1. α-NaS in P-62m, Br substituting for S (site 2 of 2), 16.7% Br: HSE03 (remark: doubtful) net spin magnetization integrated over the cell 0.333 Bohr magnetons, maximum spin magnetic moment on a single atom 0.161 Bohr magnetons
2. monoclinic YScSi<sub>2</sub>O<sub>7</sub> in #5, neutral Li at an interstitial site, 33 atoms per supercell: GGA-PBEsol (remark: doubtful: the moment doesn't fit the electron count, so bands are partly filled on this k-mesh) net spin magnetization integrated over the cell 0.803 Bohr magnetons, maximum spin magnetic moment on a single atom 0.209 Bohr magnetons